Calculated properties

r²SCAN gives TaTcP [No. 62] a mean atomic volume of 14 Å³/atom.